Simulation summary

Compound; Space group; System; Theory; Remark; Result
decomposition of surface-bound SiOH to surface-bound OH and silicon adatom on Mo(111); -; -; r²SCAN+rVV10//rev-vdW-DF2; the same calculation in rev-vdW-DF2 missed its lab check; energy barrier for the surface reaction from the adsorbed initial state 0.31 eV
amorphous-phase Ga2O3; -; "Ga atom (bonded to 4 O; 3.76 Å from the defect) at interstitial H (charge -1; as a hydroxyl; nearest metals Ga at 2.4 Å, Ga at 2.7 Å, Ga at 2.8 Å, Ga at 2.9 Å and Ga at 3.1 Å)"; LAK on r²SCAN geometries; "such values missed their lab check; a learned potential made the glass; metals trap two of the electrons, and in HSE06 such forms are almost never as stable as charge +1"; ⁷¹Ga NMR quadrupolar coupling parameter C_Q -14.6 MHz
Si–O bond cleavage in SiH2(OSiH3)–OSiH3 (HSQ cluster model) by H3PO4 in aqueous solution; -; 3 additional explicit H₂O, etchant at 1 mol L⁻¹, alternative pathway (associative) rather than the lowest found; LC-ωPBE-D3(BJ)/SMD//B3LYP-D4; this method missed its lab check; effective activation Gibbs energy at 25 °C (maximum rise above the lowest preceding minimum, reactants included) 70.9 kJ mol⁻¹
orthorhombic Ni5Al3; Cmmm, no. 65; Ni monovacancy (VNi), the Ni 4h position (a < b); r²SCAN + defect scattering theory; not checked against measurements; "direction-averaged residual resistivity per atomic percent in the dilute limit 18.6 μΩ cm per at.%; Δρ0,a/c in the dilute limit 13.8 μΩ cm per at.%; residual resistivity increase per at.% of defects along [010], dilute limit 27.4 μΩ cm per at.%; dilute-limit defect resistivity per at.% for current along c 14.7 μΩ cm per at.%"
rhombohedral perovskite LaAlO3; -; interstitial Na diffusion, path: the lowest for long-range travel, charge +1; DFT-r2SCAN; not checked against measurements; barrier height for migration 1.21 eV
vapor-phase conversion of CuI and AlH3 into CuH and AlH2I by exchange of ligands; -; -; collision-limit rate theory on CCSD(T)//ωB97X-D3(BJ); "not checked against measurements; no saddle was found, and the real rate may be far lower; the pair may be trapped as a complex"; "log10 of an upper limit on the rate constant (cm³ molecule⁻¹ s⁻¹) at 100 °C in the high-pressure limit -10.5; log10 of an upper limit on the rate constant (cm³ molecule⁻¹ s⁻¹) at 200 °C in the high-pressure limit -10.2; log10 of an upper limit on the rate constant (cm³ molecule⁻¹ s⁻¹) at 300 °C in the high-pressure limit -10.0; log10 of an upper limit on the rate constant (cm³ molecule⁻¹ s⁻¹) at 400 °C in the high-pressure limit -9.9"
tetragonal GeSi3; P-4m2, no. 115; Ni incorporated on the Si sublattice (NiSi), ordered alloy, Wyckoff position 1c with 4 Si neighbors at an average distance of 2.36 Å, chemical potentials of the pure elements; rev-vdW-DF2 with HSE06 band edges; not checked against measurements; "formation energy with the Fermi level at midgap 1.29 eV; defect charge state q (EF at midgap) 0.00 e"
gas-phase reaction Zn(SiMe3)2 → Zn(SiMe3) + SiMe3; -; -; a collision-limit estimate on r²SCAN-D4//PBE0-D3(BJ); not checked against measurements; "upper-limit estimate of log10(k∞ / s⁻¹) at T = 200 °C -7.6; upper-limit estimate of log10(k∞ / s⁻¹) at T = 300 °C -2.9; upper-limit estimate of log10(k∞ / s⁻¹) at T = 400 °C 0.3"
an SnS-type monolayer of GeSe; -; at +2% biaxial strain, relaxed from a polar start; DFT-PBEsol; not checked against measurements; "VBM relative to the vacuum level above -4.638 eV; E_CBM − E_vac (top side) -3.581 eV"
wurtzite AlN; P63mc; Ge on N's site, charge 0, spin 1/2, about C1 symmetry, nucleus: Al with 3 N at 1.87 to 1.89 Å and 1 Ge at 2.24 Å, 2.24 Å from the atom with the most spin; DFT-HSE06; the isotropic part lacks core polarization; "²⁷Al isotropic hyperfine coupling constant -9.54 MHz; ²⁷Al anisotropic hyperfine constant b (A∥ = a + 2b) 2.00 MHz"
Hf0.25Zr0.75O2 in the monoclinic P21/c structure with 6.25% O-site vacancies, uncompensated; -; σ = 0, single SQS configuration, Zr24Hf8O60; HSE06 on r²SCAN+rVV10 geometries; not checked against measurements; theoretical VBM–CBM gap (counting any defect levels) 1.40 eV
orthorhombic ScNiB4; Pbam, no. 55; geometry optimized at the r²SCAN level, axis convention c < a < b; PBEsol + Boltzmann transport with a constant relaxation time; "the same calculation in r2SCAN missed its lab check on Hall coefficients for a constant mean free path; the mean Hall coefficient's sign depends on the scattering that is assumed; so anisotropic that a polycrystal's value can lie far from the mean"; "initial slope dρ_H/dB of the ordinary Hall resistivity for B ∥ a at 295 K (negative if electron-like) 0.450 ×10⁻¹⁰ m³/C; ordinary RH (B ∥ b, B → 0, 295 K) -0.809 ×10⁻¹⁰ m³/C; ordinary weak-field Hall coefficient at 295 K with the field along the c axis (negative for electron-like carriers) 4.39 ×10⁻¹⁰ m³/C; directionally averaged low-field Hall coefficient R0 at T = 295 K 1.34 ×10⁻¹⁰ m³/C"
the aqueous equilibrium [VF(H2O)5]²⁺ ⇌ [VF(OH)(H2O)4]⁺ + H⁺; -; -; ωB97M-V/SMD//B3LYP-D4 with 12 explicit outer waters; "this method missed its lab check; the method's mean absolute error on like measurements is 1.6 log units"; "acid ionization constant (pK_a) at 25 °C 2.2; standard Gibbs free energy of reaction at 25 °C 12.8 kJ mol⁻¹"
monoclinic InGaZnO4; P2/m, no. 10; W incorporated on the Ga sublattice (WGa), host with row-type Ga–Zn order, defect in charge state q = +3; DFT-r2SCAN; -; atoms-in-molecules (AIM) charge of one indium atom 3.7 Å from the defect's center 1.95 e
isolated neutral Ne–Pt diatomic system; -; head-on approach along the lowest potential curve found, at the stated c.m. energy; scalar-relativistic ωB97M-V; not checked against measurements; "distance of closest approach at 300 eV 0.740 Å; distance of closest approach at 1000 eV 0.524 Å; distance of closest approach at 3000 eV 0.3585 Å"
the (30-32)[1-210] symmetric tilt grain boundary in AlB2-type TiB2; -; -; DFT-r2SCAN; -; r_max of interstitial sites (site centre to nearest nucleus) 1.81 Å
CH3CH2O adsorbed on Ru(0001) precovered with 1.3 PhEt per nm²; -; 1.59 nm² cell, PhEt: ethylbenzene; RPBE//rev-vdW-DF2; the same calculation in rev-vdW-DF2 missed its lab check on clean surfaces; formation energy relative to CH4(g), H2O(g) and H2(g) 2.03 eV
interstitial H at the Σ5 (310)[001] symmetric tilt grain boundary in CsCl-type RuAl; -; one solute atom per 0.84 nm²; RPBE; not checked against measurements; segregation energy for the energetically preferred site, interstitial solute in bulk RuAl as reference (negative = stable segregation) -0.45 eV
reaction Mo((CH3)3CN)* → Mo(CH3C(CH2)(CH3)N)* + H* on Si-terminated tetragonal MoSi2(112); -; -; harmonic transition-state theory on optB88-vdW//rev-vdW-DF2; "the same calculation in rev-vdW-DF2 missed its lab check on barriers; the barrier may be too low, as DFT didn't follow the whole path"; "log10 of the forward rate constant in s⁻¹ at 200 °C 2.1; log10 of the forward rate constant in s⁻¹ at 300 °C 3.9; log10 of the forward rate constant in s⁻¹ at 400 °C 5.2; base-10 logarithm of the per-site reverse rate constant in s⁻¹ at 300 °C and unit coverages 2.8"
NH2/NH-terminated β-Si3N4(0001) with 6.0 NH2 nm⁻² and 6.0 NH nm⁻²; -; "Zr atom (in C9H17N2Zr; bonded to 2 N and 5 C, and to N of the surface) of the adsorbed product of the step N-H* + ZrCp(NMe2)3 → N-Zr(C5H5)(NMe2)2* + HNMe2, areal coverage of 0.67 per square nanometer"; r²SCAN on r²SCAN+rVV10 geometries; the product may have lower forms; "net Bader charge of the zirconium atom in the ground state 2.30 e; Bader charge of Zr with the core hole (hole charge included) 2.18 e; extra electrons in the adsorbate's Bader volumes with the core hole relative to the ground state (overestimate of charge transfer) 0.28"
hydroxylated α-cristobalite SiO2(101) with 4.9 single silanols per nm²; -; "reaction O-Hf(MeCp)2(OMe)* + H2S → O-Hf(MeCp)2(SH)* + MeOH (co-reactant's ligand exchange; following O-H* + Hf(MeCp)2Me(OMe) → O-Hf(MeCp)2(OMe)* + CH4; the grafted Hf is bonded to one O of the surface), in-plane supercell area 1.63 nm²"; ωB97M-V//r²SCAN+rVV10; "r2SCAN+rVV10 missed its lab check on barriers; a higher saddle may lie on the way"; "surface reaction barrier from the adsorbed reactant, E_act 1.23 eV; apparent activation energy (TS relative to the separated reactants) 0.78 eV; reverse barrier from the adsorbed products 1.11 eV; energetic span δE, max(Ej − Ei) with state j after state i, desorption included 1.23 eV"
the Σ49 (9-14)[11-2] symmetric tilt grain boundary in bcc W; -; -; DFT-r2SCAN; this method missed its lab check; "grain boundary energy per unit area 3.019 J/m²; excess volume per unit interface area 0.33 Å"
bixbyite In2O3; -; O–Ga complex (O(i)–Ga(In)), q = 0, 6-fold coordinated In site, host In–O bond lengths 2.13–2.23 Å; DFT-r2SCAN; such values missed their lab check, which had only other elements; In 3d binding energy shift relative to defect-free bulk in the initial-state approximation (single atom 4.1 Å from the defect centre) -0.14 eV
gas-phase dissociative ionization e⁻ + SiMe(NEt2) → SiMe + NEt2⁺ (rearranged) + 2 e⁻; -; -; CCSD(T)//ωB97X-D3(BJ); not checked against measurements; thermochemical threshold Eth(0 K) 9.16 eV
GaAs; -; H–vacancy complex (H(i)–V(Ga)), charge -1, spin 1/2, about Cs symmetry, nucleus: As with 3 Ga at 2.43 to 2.46 Å, with the most spin, mean of 2 alike; DFT-HSE06; "probably depends on the cell's size; the isotropic part lacks core polarization; in a test radical the isotropic part was over 25% off the all-electron value"; "arsenic-75 hyperfine tensor eigenvalue with the smallest absolute value 234 MHz; arsenic-75 hyperfine tensor eigenvalue with the middle absolute value 238 MHz; principal HFCC A(⁷⁵As), greatest in magnitude 499 MHz"
ZnO; -; Zr incorporated on the Zn sublattice (ZrZn); DD-RSH-CAM + a hydrogenic model with r²SCAN's band mass; "less sure for a partly filled d or f shell; the host's gap may be too wide"; "(+2/+1) double donor level above the valence band 3.81 eV; (+2/+1) double donor level below the conduction band 0.13 eV; (+1/0) donor level above the valence band 3.91 eV; (+1/0) donor level below the conduction band 0.03 eV"
hexagonal SiC; P63mc, no. 186; arsenic substituting for carbon at a (0001) quadruple Shockley-type stacking fault, (4,4) in Zhdanov notation,, charge state +1 in 4H, measured from its bulk cubic site on whichever side of the polar fault is lower in energy, Zhdanov numbers listed towards the Si-terminated face; r²SCAN (VASP); "not checked against measurements; uncertain by about 0.01 eV from the potential step across the fault"; "site energy at 0.9 Å from the fault center toward the cation face (hexagonal stacking) 0.129 eV; E_site (cubic stacking, 1.6 Å from the fault midplane toward the anion face) 0.170 eV; site energy at 3.5 Å from the fault center toward the cation face (cubic stacking) 0.131 eV; E_site (cubic stacking, 4.1 Å from the fault midplane toward the anion face) 0.106 eV; segregation energy E_seg (negative if favourable) in locally hexagonal stacking, 14.2 Å from the fault centre on the anion-face side 0.000 eV"
amorphous In-Ga-Zn oxide (In:Ga:Zn = 2:2:1); -; "O atom (bonded to 2 In and 1 Zn; 3.54 Å from the defect) at interstitial H (charge +1; as a hydroxyl; nearest metals Ga at 2.5 Å, Zn at 2.6 Å, In at 2.8 Å, In at 2.8 Å and In at 3.0 Å)"; DFT-r2SCAN; "not checked against measurements; a learned potential made the glass; without the cell's charged background, about 0.2 eV higher per unit of positive charge; with the core hole its sign may differ"; "O 1s XPS binding energy shift (initial-state approximation) referenced to the mean of all O sites in the defect-free film -0.61 eV; O 1s binding energy shift in the initial-state approximation, relative to the same atom without the defect 0.05 eV"
gaseous methoxo(methyl)bis(methylcyclopentadienyl)zirconium (Zr(MeCp)2Me(OMe)); -; C atom (bonded to 3 H and Zr), isolated, in vacuum; HSE06 ΔSCF on r²SCAN+rVV10 geometries; its lab check passed, but lacked some of these elements; "carbon 1s ionisation energy referred to the vacuum level and calibrated against one measured line 288.16 eV; ΔEB(C 1s) relative to C bound to 4 H in CH4(g) -2.68 eV"
gaseous GaF2(NH2); -; name: amidodifluorogallium; PBE0-D3(BJ)//ωB97X-D3(BJ); -; IP_vert 10.81 eV
an isolated pair of neutral B and Ge atoms; -; lowest electronic state found, relative to the separate atoms; scalar-relativistic Hartree-Fock; not checked against measurements; "interaction energy at a separation of 0.8 Å 72.96 eV; interaction energy at a separation of 0.9 Å 47.47 eV; interaction energy at a separation of 1 Å 31.50 eV; interaction energy at a separation of 1.1 Å 20.96 eV; interaction energy at a separation of 1.2 Å 13.54 eV; interaction energy at a separation of 1.3 Å 8.151 eV"
V_O–N complex near the a-SiO2/a-InGaZnO4 interface, model 2; -; 0.5 Å into the a-InGaZnO4 from interface 1; DFT-r2SCAN; "one site in one model; includes a wider rearrangement of the stack; a lower structure may be missing; not checked against measurements"; "reaction energy of passivation with N2 as the atomic reservoir, EF at midgap of amorphous InGaZnO4 (negative if exothermic) 1.98 eV; reaction energy of passivation by NH3 with release of 3/2 H2, Fermi level at midgap of amorphous InGaZnO4 (negative = exothermic) 2.97 eV"